First-principles data

r2SCAN gives an In atom (neighbours O at 2.12, 2.13, 2.15 and 2.18 Å; H at 1.79 Å; nearest metal Zn at 3.09 Å; 1.79 Å from the defect) at an O vacancy holding one H (charge +1; as H on metal; the missing O was bonded to 2 In and 1 Zn; nearest metals Zn at 1.8 Å, In at 2.1 Å, In at 2.6 Å, In at 3.7 Å and Zn at 3.8 Å) in amorphous In-Zn oxide (In:Zn = 2:1) (remark: such values missed their lab check, which had only other elements; a learned potential made the glass; includes a lasting rearrangement of the glass) a quadrupole coupling C_Q of ¹¹⁵In of 217 MHz and a field-gradient asymmetry η of 0.84. r2SCAN predicts that an In atom (neighbours O at 2.08, 2.09, 2.12, 2.17 and 2.19 Å; nearest metal Zn at 3.26 Å; 2.47 Å from the defect) at an O vacancy (charge +2; the missing O was bonded to 3 In; nearest metals In at 2.5 Å, In at 2.6 Å, In at 2.6 Å, In at 3.4 Å and In at 3.4 Å) in amorphous In-Zn oxide (In:Zn = 5:1) (remark: such values missed their lab check, which had only other elements; a learned potential made the glass; the sign means little, as η is near 1) has a quadrupole coupling C_Q of ¹¹⁵In of -91 MHz and a field-gradient asymmetry η of 0.98. r2SCAN predicts that an In atom (bonded to 5 O; 3.51 Å from the defect) at an O vacancy holding one H (charge -1; as H on metal; the missing O was bonded to 2 In and 1 Ga; nearest metals Ga at 1.9 Å, In at 2.3 Å, In at 2.3 Å, In at 3.3 Å and In at 3.5 Å) in amorphous In-Ga-Zn oxide (In:Ga:Zn = 3:2:1) (remark: such values missed their lab check, which had only other elements; a learned potential made the glass; it may ionize in a larger cell; metals trap two of the electrons, and in HSE06 such forms are almost never as stable as charge +1) has a quadrupole coupling C_Q of ¹¹⁵In of 195 MHz and a field-gradient asymmetry η of 0.54. r2SCAN predicts that an In atom (bonded to 5 O; 3.01 Å from the defect) at an O vacancy holding one H (charge -1; as H on metal; the missing O was bonded to 1 Ga and 2 Zn; nearest metals Zn at 1.6 Å, Ga at 1.7 Å, Zn at 2.1 Å, Zn at 3.2 Å and Ga at 3.3 Å) in amorphous multicomponent oxide with In, Ga and Zn cations in a mole ratio of 1:1:2 (remark: such values missed their lab check, which had only other elements; a learned potential made the glass; it may ionize in a larger cell; metals trap two of the electrons, and in HSE06 such forms are almost never as stable as charge +1) has a quadrupole coupling C_Q of ¹¹⁵In of -106 MHz and a field-gradient asymmetry η of 0.85.